First-principles data

The neutral V(S) defect in LiCNS [Pnma, no. 62] (32-atom cell, chemical potentials of the pure elements) was studied in GGA-PBEsol, where its formation energy equals 1.4 eV.

Within r2SCAN+rVV10, the neutral V(Fe) defect in cesium tetrachloroferrate(III) [Pnma, no. 62] (24-atom cell, chemical potentials of the pure elements) (remark: doubtful: it includes the strain energy of another functional's geometry) is found to have a formation energy of 5.5 eV.

The neutral As(Ga) defect (site 1 of 3) in In3Ga3As2Sb4 [P3m1, no. 156] (36-atom cell, chemical potentials of the pure elements) was studied in LDA (remark: doubtful: it includes the strain energy of another functional's geometry), where its formation energy equals 1.4 eV.

A neutral P vacancy (next to 2 Al, 1 Ga and 1 P) in GaAlP2 [P2/m] (48-atom cell, from the pure elements) was studied in r²SCAN, where its formation energy equals 2.9 eV.

Within AM05, the neutral V(N) defect (site 4 of 4) in ordered Sc0.875Al0.125N [Pmmm, no. 47] (32-atom cell, chemical potentials of the pure elements) (remark: doubtful: it includes the strain energy of another functional's geometry) is found to have a formation energy of 3.6 eV.

Within r²SCAN, the neutral V(Al) defect in Al3PO7 [R3m, no. 160] (33-atom cell, chemical potentials of the pure elements) is found to have a formation energy of 13.3 eV.

The neutral V(O) defect (site 2 of 3) in a sheet of copper germanate (30-atom cell, chemical potentials of the pure elements) was studied in GAM (remark: not the ground state; doubtful: it includes the strain energy of another functional's geometry), where its formation energy equals 2.6 eV.

A neutral Se vacancy (site 1 of 3) in Sc5TeSe5 [P-1] (33-atom cell, from the pure elements) was studied in GGA-PBEsol, where its formation energy equals 4.0 eV.

Within GGA-PBEsol, the neutral Pt(Mg) defect in Mg3Y3PtCuAl [P3, no. 143] (27-atom cell, chemical potentials of the pure elements) is found to have a formation energy of -1.2 eV.

Within PET-OMat-S (machine-learned potential), a neutral H vacancy (site 1 of 2) in AgH2SO5 [P-1] (36-atom cell, from the pure elements) is found to have a formation energy of 2.4 eV.

The neutral V(Th) defect in ThIr2Ge2 [P4/nmm, no. 129] (40-atom cell, chemical potentials of the pure elements) was studied in MACE-MPA-0 (machine-learned potential), where its formation energy equals 4.5 eV.

Within GGA-PBEsol, the neutral Li(i) defect in K5AuI4 [I4/mmm, no. 139] (30-atom cell, chemical potentials of the pure elements) is found to have a formation energy of 0.8 eV.

A neutral Cu vacancy in Ca3Cu2O5 [Immm] (50-atom cell, from the pure elements) was studied in AM05 (remark: doubtful: it includes the strain energy of another functional's geometry), where its formation energy equals 1.2 eV.

The neutral V(Pt) defect in RhPt2Zn [Cmmm, no. 65] (32-atom cell, chemical potentials of the pure elements) was studied in MACE-MPA-0 (machine-learned potential), where its formation energy equals 1.7 eV.

The neutral V(Se) defect (site 8 of 8) in Pt5SSe8Te [P3m1, no. 156] (45-atom cell, chemical potentials of the pure elements) was studied in r2SCAN+D3(BJ)+SOC (remark: doubtful: it includes the strain energy of another functional's geometry), where its formation energy equals 1.6 eV.

Within r²SCAN, a neutral Hf vacancy in HfTiMoCu [P4mm] (32-atom cell, from the pure elements) is found to have a formation energy of 3.4 eV.

The neutral H(i) defect in PtAu3 [C2/m, no. 12] (Pt-rich environment, 32 atoms per supercell) was studied in rMS-RPBEl (remark: doubtful: it includes the strain energy of another functional's geometry), where its formation energy equals 0.7 eV.

A neutral N vacancy (next to 3 Ti and 3 Zr) in ZrTiN2 [P-3m1] (32-atom cell, from the pure elements) was studied in r²SCAN, where its formation energy equals 3.3 eV.

The neutral Ag(Pt) defect in ScPt2Ag [I4/mmm, no. 139] (32-atom cell, chemical potentials of the pure elements) was studied in GGA-PBEsol, where its formation energy equals 0.9 eV.

Within vdW-DF, the neutral V(S) defect (next to 1 Al, 1 Ga and 1 In) in InGa2AlS6 [C2/c, no. 15] (40-atom cell, chemical potentials of the pure elements) (remark: doubtful: it includes the strain energy of another functional's geometry) is found to have a formation energy of 1.4 eV.

A neutral Ru vacancy in NbRu2Cu [P4/mmm] (32-atom cell, from the pure elements) was studied in AM05 (remark: doubtful: it includes the strain energy of another functional's geometry), where its formation energy equals 1.6 eV.

A neutral Pt vacancy (site 2 of 4) in La2MnPt9 [P4/mmm] (24-atom cell, from the pure elements) was studied in WC (remark: doubtful: it includes the strain energy of another functional's geometry), where its formation energy equals 0.9 eV.

Within PET-MAD-S 1.6 (machine-learned potential), the neutral Li(i) defect in TaW2SnS8 [Imm2, no. 44] (24-atom cell, chemical potentials of the pure elements) (remark: doubtful: it includes the strain energy of another functional's geometry) is found to have a formation energy of -1.9 eV.

A neutral Ag-on-Se antisite in AgCu2SbSe4 [I-42m] (32-atom cell, from the pure elements) was studied in PET-OMAD-S (machine-learned potential), where its formation energy equals 1.2 eV.

The neutral V(Sn) defect (5-fold site) in Sr2Cu4GaSn3 [P-4m2, no. 115] (30-atom cell, chemical potentials of the pure elements) was studied in PET-MAD-S 1.6 (machine-learned potential), where its formation energy equals 1.9 eV.

The neutral V(Mo) defect (site 4 of 4) in ordered MoS1.5Se0.5 [R3m, no. 160] (36-atom cell, chemical potentials of the pure elements) was studied in PET-MAD-S 1.6 (machine-learned potential) (remark: doubtful: it includes the strain energy of another functional's geometry), where its formation energy equals 5.5 eV.

Within r²SCAN, a neutral N-on-Ga antisite (site 1 of 6) in Ga6N5Sb [Pm] (24-atom cell, from the pure elements) is found to have a formation energy of 1.9 eV.

Within MS-B86bl, the neutral Sc(Pd) defect in Sc2PdAg [Fm-3m, no. 225] (32-atom cell, chemical potentials of the pure elements) (remark: doubtful: it includes the strain energy of another functional's geometry) is found to have a formation energy of 2.8 eV.

Within HSE, the neutral V(Ga) defect (site 1 of 2) in Zn3Ga2Se6 [R3, no. 146] (44-atom cell, chemical potentials of the pure elements) (remark: doubtful: it includes the strain energy of another functional's geometry) is found to have a formation energy of 5.1 eV.

Within PET-MAD-S 1.6 (machine-learned potential), a neutral As-on-S antisite (site 1 of 2) in Sc8As4S3 [C2/m] (30-atom cell, from the pure elements) is found to have a formation energy of 1.2 eV.

Within HSE, the neutral Se(i) defect in Cd3Se2Te [I-4m2, no. 119] (30-atom cell, chemical potentials of the pure elements) is found to have a formation energy of 1.2 eV.

The neutral Y(Sn) defect in La3Y2Sn3 [P6_3/mcm, no. 193] (32-atom cell, chemical potentials of the pure elements) was studied in MACE-MPA-0 (machine-learned potential), where its formation energy equals 2.7 eV.